Simulation summary

DFT (PBEsol) gives Mg₂Zn₃O₅ (Cm) a mean bond length at the Mg site for 4-fold coordination of 1.969 Å.

rSCAN gives a 2D form of Cr₂Si₂Te₅S a largest single-site spin moment (m_max) of 3.283 μ_B.

HSE06@PBE gives a (100) film of MgF2 (about 9 Å thick) a theoretical smallest valence-to-conduction band gap at the same k-point of 8.712 eV.

rev-vdW-DF2 predicts that GeSb₂Se₂Te₂ (R3m) has a theoretical widest gap in the density of states around EF of 0.248 eV and a theoretical ε(lowest unoccupied) − ε(highest occupied) of 0.248 eV.

DFT (PBEsol) gives the (010) surface of In2GaAl2P5 (Cm) (4.0 Å film) an E_vac − E_VBM of 5.64 eV.

DFT-LDA gives Zn at the B position in rhombohedral GaBNSb (R3m, no. 160) (1 in 7) (remark: doubtful: it includes the strain energy of another functional's geometry) a substitution energy of 1.05 eV.

Measurements on Ag (Fm-3m) find a mean surface energy of 1.14 J/m² (crystal-vapour). PET-OMAD-S (machine-learned potential) gives the Ag (112̄0) surface (R3̄m) (4.3 Å thick layer) a surface formation energy of 1.23 J/m2.

PET-OMat-S (machine-learned potential) gives Ga6AlInP6As2 (P1) a V/N of 22.2 A^3/atom.

SCAN gives a neutral In vacancy defect (Vac(In)) in In₂GaAlO₆ (P6̄m2) (30-atom cell, μi = μi(pure element)) (remark: doubtful: it includes the strain energy of another functional's geometry) a formation energy E_f of 9.65 eV.

DFT-LDA gives the LiBSe₂ (112̄0) surface (P3m1) (7.0 Å thick layer) a surface formation energy of -0.04 J/m2.

In the lab, MoO3 (Pnma) shows an ionisation energy of 9.5 eV. RPBE gives a sheet of α-MoO3 (Pnma) (2 layers) an E_vac − E_VBM of 8.13 eV.

SevenNet-0 (machine-learned potential) gives the TiVO₄ (010) surface (Cmmm) (6.6 Å thick layer) a surface formation energy of 0.32 J/m2.

r2SCAN meta-GGA gives the (001) surface of B20 AlPt (P213) (4.9 Å film) a density of states within about 0.2 eV of the Fermi energy of 0.350 states/eV per atom.

PET-MAD-S 1.6 (machine-learned potential) gives the Al₅P₃Sb₂ (112̄0) surface (R3m) (4.1 Å thick layer) a surface formation energy of 0.57 J/m2.

PET-MAD-S 1.6 (machine-learned potential) predicts that substitutional Hf on the Nb site (Hf(Nb)) in TaNb₃N₄ (P6̄m2) (site fraction 1/9) has a substitution energy of -0.85 eV.

SevenNet-l3i5 (machine-learned potential) gives V₂RhCoGe₂ (Pmn2₁) (remark: doubtful: it relaxed to a cell whose proportions differ from the given one's by over 8%; without LO-TO splitting) a highest phonon wavenumber at q = 0 (without LO–TO splitting) of 268 cm⁻¹.

PET-OMat-S (machine-learned potential) gives NaTh₃ (Pm3̄m) an arithmetic mean of the Voigt and Reuss shear moduli of 22.15 GPa, a Young's modulus E in the Hill approximation of 56.96 GPa, a second-order elastic constant C11 of 62.93 GPa, a second-order elastic constant C12 of 34.95 GPa, a second-order elastic constant C44 of 30.14 GPa and a Poisson's ratio (Hill) of 0.286.

HSE06@PBE gives a neutral S vacancy defect (Vac(S)) (site 5 of 5) in Zn₆S₅Se (P3m1) (36-atom host supercell) a theoretical widest gap in the density of states around EF of 2.510 eV and a theoretical ε(lowest unoccupied) − ε(highest occupied) of 2.510 eV.

PET-MAD-S 1.6 (machine-learned potential) gives Ti₂NbN₃ (I4/mmm) a bulk modulus B0 of 267 GPa.

DFT (PBEsol) gives KNaNb₂O₆ (R3) (remark: doubtful: it includes the strain energy of another functional's geometry) a ΔE_mix vs. R3c NaNbO₃ and R3c KNbO₃ of 11.44 meV per atom.

DFT (PBEsol) predicts that substitutional Mn on the Na site (Mn(Na)) in Na₂MoO₄ (I4₁/amd) (site fraction 1/8) has a substitution energy of 3.08 eV.

DFT (PBEsol) predicts that Si substituting for N (site 1 of 3) in Sc4InN5 (R-3m) (6.67% Si) has a unit-cell parameter a of 3.245 Å, a c lattice constant of 39.37 Å, a mean distance between the dopant and its 6 nearest neighbours of 2.481 Å and a relative change in volume per atom of 4.377 %.

In experiments on CdTe (F-43m), the ionisation energy is 5.9 eV (photoemission threshold). HSE06@PBE gives the (10-10) surface of wurtzite CdTe (P63mc) (11.9 Å film) an E_vac − E_VBM of 5.66 eV.

DFT (PBE) gives YNb2V4Sn6 (C222) a formation energy from the elements of -0.24 eV per atom.

DFT (PBEsol) gives SnSiO4 (P-421m) a V/N of 9.9 A^3/atom.

DFT (PBEsol) gives Pt₂GeSi (Pmn2₁) a unit-cell parameter a of 3.627 Å, a cell parameter along the b axis of 5.708 Å, a c lattice constant of 6.002 Å, a crystal density of 13.12 g/cm³, a mean distance to the closest neighbouring atom of 2.459 Å and a shortest interatomic contact of 2.421 Å.

PBE+D3(BJ) gives Hf2ZrSe6 (P-3m1) a theoretical ε(lowest unoccupied) − ε(highest occupied) of 0.140 eV.

DFT (PBEsol) gives the (010) surface of AuAg (Pmmn) (8.1 Å film) a mean distance to the closest neighbouring atom of 2.836 Å, a height difference between the highest and lowest nuclei in the film of 6.056 Å and a shortest interatomic contact of 2.831 Å.

DFT (PBEsol) predicts that GeSi4C (P3m1) has a density of states within about 0.2 eV of the Fermi energy of 0.151 states/eV per atom, an arithmetic mean of the Voigt and Reuss shear moduli of 51.18 GPa, a Young's modulus E in the Hill approximation of 130.5 GPa, a second-order elastic constant C11 of 142.9 GPa, a second-order elastic constant C12 of 57.91 GPa and a second-order elastic constant C13 of 61.73 GPa.

DFT (PBE) predicts that the TiGeSi (110) surface (F222) (4.3 Å thick layer) has a mean distance to the closest neighbouring atom of 2.518 Å, a height difference between the highest and lowest nuclei in the film of 3.290 Å and a shortest interatomic contact of 2.505 Å.

DFT (PBE) gives NaLaZr2O6 (Imm2) a theoretical bandgap energy of 3.77 eV.

HSE06 hybrid DFT gives a 2D form of VCrBr₅Cl (remark: doubtful) an E_vac − E_CBM of 4.84 eV.